Computed values

transition-state theory with Eckart tunneling on ωB97M-V//ωB97X-D3(BJ) predicts that the gas-phase formation of Ti(CH3S)Cl3 and HCl from TiCl4 and CH3SH by protonolysis (remark: this method missed its lab check on rates) has a log10 of the reaction probability per collision (100 °C, high-pressure limit) of -15.6, a log10 of the reaction probability per collision (200 °C, high-pressure limit) of -13.3, a log10 of the reaction probability per collision (300 °C, high-pressure limit) of -11.7 and a log10 of the reaction probability per collision (400 °C, high-pressure limit) of -10.6.